First-principles data

Q: What does HISS give for an O vacancy near the interface of Al2O3 on As-terminated In0.5Ga0.5As(001) (1.8 Å into the amorphous Al2O3 from interface 1, the upper As-terminated (001) face of In0.5Ga0.5As against Al2O3) (remark: one site in one model; one charge is only metastable; the carrier is trapped on other atoms nearby; the same calculation in HSE06 missed its lab check)?
A: The Fermi level position above the In₀.₅Ga₀.₅As VBM where the stable charge state changes between +1 and 0 is -0.17 eV.